Simulation summary

Within r²SCAN+D3(BJ), a nanosheet of LaAt₃ (space group #63) (1 layer) is found to have a hole effective mass (harmonic mean over directions) of 0.418 m_e.

the (010) ZrRhAs surface (space group #62) (3.9 Å film) was studied in DFT (r2SCAN), where its calculated band gap equals 0.00 eV.

B substituting for N (next to 3 Ta and 2 Y) in YTa2N4 (space group Cmcm) (1 in 24) was studied in DFT (r2SCAN), where its mean density of states in a window of roughly ±0.4 eV centred on EF equals 0.060 states/eV per atom.

Within HISS+SOC, the (100) surface of SrLaAgSe3 (space group P21/m) (7.6 Å film) is found to have a calculated band gap of 2.31 eV.